We ran RPBE//rev-vdW-DF2 on N2 adsorbed on the Ir(111) surface with 1.9 preadsorbed Cp ligands per nm² (supercell area of 1.61 nm²) (remark: the same calculation in rev-vdW-DF2 missed its lab check on clean surfaces; the layer has a lower arrangement that the search missed; the clean surface's cell may differ in width) and found that its adsorption energy difference from the bare surface (positive if weaker) is 0.20 eV.